Simulation summary

- gas-phase reaction Zn(C2H5)(dmap) → Zn(dmap) + C2H5, dmap: 1-dimethylamino-2-propoxide: a collision-limit estimate on PBE0-D3(BJ) with Lindemann falloff (remark: not checked against measurements) log10 of an upper bound on the rate constant in s⁻¹ (300 °C, in 100 Pa of N2) -5.1
- gas-phase reaction AlBr2Cl → AlBr2 + Cl: a collision-limit estimate on PBE0-D3(BJ) with Lindemann falloff (remark: not checked against measurements) log10 of an upper bound on the rate constant in s⁻¹ (300 °C, in 100 Pa of N2) -28.0
- gas-phase reaction cyclo[CH(SiH3)CHCHCHCH] → Cp + SiH3: a collision-limit estimate on PBE0-D3(BJ) with Lindemann falloff (remark: not checked against measurements) log10 of an upper bound on the rate constant in s⁻¹ (300 °C, in 100 Pa of N2) -7.1
- the gas-phase reaction SiCl3OCH(CH3)2 → SiCl3OCHCH3 + CH3: a collision-limit estimate on r²SCAN-D4//PBE0-D3(BJ) with Lindemann falloff (remark: not checked against measurements) log10 of an upper bound on the rate constant in s⁻¹ (300 °C, in 100 Pa of N2) -10.7
- gas-phase reaction Al(dmap)(CH3)2 → Al(CH3)2 + dmap, dmap: 1-dimethylamino-2-propoxide: a collision-limit estimate on PBE0-D3(BJ) with Lindemann falloff (remark: not checked against measurements) log10 of an upper bound on the rate constant in s⁻¹ (300 °C, in 100 Pa of N2) -28.4
- gas-phase reaction Cu(iPr-amd) → Cu + iPr-amd, iPr-amd: N,N'-diisopropylacetamidinate: a collision-limit estimate on ωB97M(2)//PBE0-D3(BJ) with Lindemann falloff (remark: not checked against measurements) log10 of an upper bound on the rate constant in s⁻¹ (300 °C, in 100 Pa of N2) -9.0
- gas-phase reaction Co(tmeda)Cl2 → Co(CH3N(CH2)CH2CH2N(CH3)CH3)Cl + HCl, tmeda: tetramethylethylenediamine: transition-state theory on PBE0-D3(BJ)//ωB97M-V with Lindemann falloff (remark: the same calculation in ωB97M-V missed its lab check on main-group rates; the saddle lies below the separated products; a ground state's spin is unsure; a bond opens before this saddle, over an unknown barrier) log10 of an upper bound on the rate constant in s⁻¹ (300 °C, in 100 Pa of N2) -7.4
- gas-phase reaction CH3CH(CH3)CH(CH3)CH3 → CH3CH(CH3)CHCH3 + CH3: a collision-limit estimate on r²SCAN-D4//PBE0-D3(BJ) with Lindemann falloff (remark: not checked against measurements) log10 of an upper bound on the rate constant in s⁻¹ (300 °C, in 100 Pa of N2) -9.3
- the gas-phase reaction Al(N(CH3)2)2(MeCp) → Al(N(CH3)2)2 + MeCp: a collision-limit estimate on ωB97M-V//PBE0-D3(BJ) with Lindemann falloff (remark: not checked against measurements) log10 of an upper bound on the rate constant in s⁻¹ (300 °C, in 100 Pa of N2) -9.3
- gas-phase reaction CH2C(NH2)NH2 → CH2CNH2 + NH2: a collision-limit estimate on ωB97M(2)//PBE0-D3(BJ) with Lindemann falloff (remark: not checked against measurements) log10 of an upper bound on the rate constant in s⁻¹ (300 °C, in 100 Pa of N2) -19.7
- the gas-phase reaction AlH2Cl → AlH2 + Cl: a collision-limit estimate on ωB97M(2)//PBE0-D3(BJ) with Lindemann falloff (remark: not checked against measurements) log10 of an upper bound on the rate constant in s⁻¹ (300 °C, in 100 Pa of N2) -32.8